| crystal | space group | theory | result |
|---|---|---|---|
| Mn₂Na₂OSe₂ | #139 | r2SCAN+rVV10 | theoretical density 4.32 g/cm³; energy relative to competing phases -6 meV/atom; E_coh per atom 3.89 eV atom⁻¹ |
| CoRh₂Sn | #139 | GGA-PBE | theoretical density 10.71 g/cm³; energy relative to competing phases 65 meV/atom; E_coh per atom 5.10 eV atom⁻¹; electronic DOS g(EF) 1.08 per eV per atom |